Simulation summary

PBEsol with a finer k-mesh on r²SCAN+rVV10 geometries gives a shorted capacitor of polar (Pca21) Hf0.5Zr0.5O2 (001) between Ti-ended TiN(111) electrodes (8 cation planes thick, ordered alloy, rock-salt TiN strained to fit the film, abrupt single-domain model, polarization counted from cubic fluorite, with 1/6 O added for each outermost cation at its top interface) (remark: not checked against measurements) an energy difference between the polarities (polarized up minus down) of 0.00 J/m².